| crystal | space group | system | measured | theory | remark | result |
|---|---|---|---|---|---|---|
| CaAuRuSi₂ | I4̄m2, tetragonal | - | - | GGA-PBEsol | - | formation energy -0.59 eV per atom |
| CdZn₂Te₃ | Cc, monoclinic | biaxial ε_∥ = -0.75%, (001) plane | - | HSE | - | computed band gap 1.98 eV |
| CoNi2Ge3 | P4/mmm | - | - | r²SCAN | - | net magnetic moment 0.17 μB per atom |
| Ta2WN3 | P-62c | on the lattice of Ta2NbN3 | - | r²SCAN | without LO-TO splitting | highest zone-center phonon frequency 671 cm⁻¹ |
| BaPt2Zn2 | I4/mmm | +2.25% shear strain between [100] and [001] | - | PET-OMAD-S (machine-learned potential) | without LO-TO splitting | highest zone-center phonon frequency 178 cm⁻¹ |
| TiAg₅ | P4/mmm, tetragonal | - | - | vdW-DF2 | - | density of states within about 0.2 eV of the Fermi level 0.782 states/eV per atom |
| CaScTiPt2 | I-4m2 | - | - | r²SCAN | - | formation energy -0.97 eV per atom |
| Ba3SrTa2O9 | P-3m1 | -1.2% biaxial strain in the (10-10) plane | - | AM05 | - | computed smallest direct gap 3.535 eV |
| TiMoN | P4/nmm, tetragonal | using the HfMoN cell parameters | - | HSE | - | lowest optical phonon at the zone centre (negative if imaginary) 136.2 cm⁻¹ |
| Na₂ScInI₄Br₂ | P1̄, triclinic | - | - | SevenNet-l3i5 (machine-learned potential) | - | formation energy -1.31 eV per atom |
| TiNi₂Si₂ | P4/mbm, tetragonal | using the MoNi₂Si₂ cell parameters | - | GGA-PBEsol | - | density of states within about 0.2 eV of the Fermi level 0.614 states/eV per atom; spin polarisation near the Fermi level 0.58 % |
| LiIn₃Mn₄Sn₄ | I4mm, tetragonal | - | - | r²SCAN | - | formation energy -0.08 eV per atom |
| ordered W₀.₅Mo₀.₅Pt | P4/mmm, tetragonal | using the WMoRh₂ cell parameters | - | HSE | without LO-TO splitting | highest zone-center phonon frequency 255 cm⁻¹ |
| MgCd2Hg2Te5 | R3m | +1% biaxial strain in the (0001) plane | - | GGA-PBEsol | without LO-TO splitting | highest zone-center phonon frequency 251 cm⁻¹ |
| ZrSnS₃Te | P3m1, trigonal | - | - | r2SCAN+D3(BJ) | without LO-TO splitting | highest zone-center phonon frequency 325 cm⁻¹ |
| CsLiTeBr5Cl | P1 | - | - | PET-OMAD-S (machine-learned potential) | - | bulk modulus 11 GPa |
| Ca₂Pd | I4/mcm, tetragonal | - | - | PET-OMat-S (machine-learned potential) | - | elastic constant C44 14.84 GPa; Poisson's ratio (Hill average) 0.279; longitudinal speed of sound in a polycrystal 4.040 km/s; transverse speed of sound in a polycrystal 2.237 km/s; elastic Debye temperature 245.3 K |
| RbNaAu4P2 | I-4 | - | - | GGA-PBEsol | - | lowest optical phonon at the zone centre (negative if imaginary) -43.46 cm⁻¹ |
| NaAu₃TiS₄ | P4̄3m, cubic | - | - | GGA-PBEsol | doubtful: the gap is so narrow that the bands may be inverted | mean electron effective mass 0.19 electron masses |
| In₆Al₂P₅As₃ | Cm, monoclinic | - | - | vdW-DF3-opt2 | - | mean electron effective mass 0.05 electron masses |
| SrHfO3 | Cmcm | -1.5% biaxial strain in the (010) plane | unstrained SrHfO3 (cubic perovskite, Pm-3m): band gap = 6.1 eV | optPBE-vdW | - | computed band gap 4.16 eV |
| TiSe (titanium(II) selenide) | P6̄m2, hexagonal | - | - | HISS+SOC | - | computed band gap 0.00 eV |
| ScGe2NbO6 | Amm2 | - | - | r²SCAN | without LO-TO splitting | highest zone-center phonon frequency 755 cm⁻¹ |
| VTi3C2Si2 | Pmm2 | - | - | SevenNet-l3i5 (machine-learned potential) | - | bulk modulus 166 GPa |
| BaPb₂SrO₄ | Cmmm, orthorhombic | - | - | GGA-PBEsol | - | volume 17.9 Å³ per atom |
| ordered Mg₀.₂₅Zn₀.₇₅S | P4̄3m, cubic | biaxial ε_∥ = -4.5%, (001) plane | - | GGA-PBEsol | - | volume 19.2 Å³ per atom |
| Zr₂Cd | P6₃/mmc, hexagonal | using the Zr₂In cell parameters | - | MACE-MPA-0 (machine-learned potential) | - | lowest optical phonon at the zone centre (negative if imaginary) 45.09 cm⁻¹ |
| AgCuAl₂ | I4̄m2, tetragonal | - | - | HSE | - | volume 15.2 Å³ per atom |
| CaZr₂Ir₂ | I4/mmm, tetragonal | biaxial ε_∥ = +1.5%, (001) plane | - | LAK | - | volume 23.4 Å³ per atom |
| SnTi₂CGe₂ | I4̄m2, tetragonal | using the SnSi₂CGe₂ cell parameters | - | r²SCAN | - | density of states within about 0.2 eV of the Fermi level 0.399 states/eV per atom |
| MgRh₆Si₄ | P6̄m2, hexagonal | - | - | r2SCAN+SOC | - | volume 14.0 Å³ per atom |
| Ba₄MgSe₅ | R3̄m, rhombohedral | - | - | mBEEF | doubtful: it includes the strain energy of another functional's geometry | formation energy -2.05 eV per atom |